DFT results

[RPBE on r²SCAN+rVV10 geometries] one Hf atom on free-standing monolayer h-BN with a 21.8° tilt boundary of pentagons and heptagons, with B-B bonds (remark: the same calculation in r2SCAN+rVV10 missed its lab check; an electronic state is unsure): ETS − E_free atom for penetration through the sheet = 1.57 eV, energy relative to an adatom on the pristine sheet at the transition state for passing through = 1.69 eV
[rev-vdW-DF2 on r²SCAN+rVV10 geometries] single Re atom on free-standing graphene with a C monovacancy whose 3 edge atoms are substituted by N (remark: the same calculation in r2SCAN+rVV10 missed its lab check; a second code binds it more weakly): ETS − E_free atom for penetration through the sheet = -2.61 eV
[RPBE on r²SCAN+rVV10 geometries] one iridium atom on free-standing graphene with a six-atom hole (one ring) whose 6 rim atoms each carry one fluorine atom (remark: the same calculation in r2SCAN+rVV10 missed its lab check; the highest hop lies on one face, not in the crossing): ETS − E_free atom for penetration through the sheet = 0.21 eV, energy relative to an adatom on the pristine sheet at the transition state for passing through = 0.86 eV
[RPBE on r²SCAN+rVV10 geometries] one Ti atom on free-standing monolayer 1H-WSe2 with a vacancy of one W and all its six Se neighbours (remark: the same calculation in r2SCAN+rVV10 missed its lab check; may not be converged; includes a lasting relaxation of the sheet; the empty opening is metastable): ETS − E_free atom for penetration through the sheet = -6.56 eV, energy relative to an adatom on the pristine sheet at the transition state for passing through = -5.38 eV
[r²SCAN+rVV10] one Rh atom on free-standing monolayer 1T-HfSe2 with one Se vacancy in the upper face (remark: this method missed its lab check; may not be converged): ETS − E_free atom for penetration through the sheet = -4.74 eV, ETS for penetration vs. bulk Rh = 1.05 eV, energy relative to an adatom on the pristine sheet at the transition state for passing through = -0.64 eV
[rev-vdW-DF2 on r²SCAN+rVV10 geometries] single Cr atom on free-standing graphene with a C monovacancy whose 3 edge atoms are substituted by N (remark: the same calculation in r2SCAN+rVV10 missed its lab check; the saddle is unconfirmed): ETS − E_free atom for penetration through the sheet = -2.15 eV, energy relative to an adatom on the pristine sheet at the transition state for passing through = -1.74 eV
[RPBE on r²SCAN+rVV10 geometries] one molybdenum atom on an unsupported 1H-MoTe2 monolayer with a pair of tellurium vacancies stacked directly above one another in the two faces (remark: the same calculation in r2SCAN+rVV10 missed its lab check; the top is a crossing of two electronic states): ETS − E_free atom for penetration through the sheet = -3.22 eV, energy relative to an adatom on the pristine sheet at the transition state for passing through = -2.64 eV
[r²SCAN+rVV10] one Zr atom on free-standing pristine monolayer 1H-MoTe2 (remark: this method missed its lab check; the top is a crossing of two electronic states): ETS − E_free atom for penetration through the sheet = -1.74 eV, ETS for penetration vs. bulk Zr = 4.21 eV